First-principles data

1. ordered PbWS$_{1.5}$Se$_{2.5}$ (space group #156): rev-vdW-DF2 calculated band gap 0.00 eV
2. Fe4Ni3Pt2 (space group Imm2): DFT-PBEsol density of states within about 0.2 eV of the Fermi level 1.000 states/eV per atom, spin polarisation near the Fermi level -60.46 %, largest spin moment on one atom 2.771 μB
3. SO$_2$ (sulfur dioxide) (space group #41): DFT (LDA) calculated band gap 2.85 eV
4. K$_2$BaGeSSe$_3$ (space group #1), in the unit cell of BaAg$_2$GeSSe$_3$: DFT (LDA) calculated band gap 1.40 eV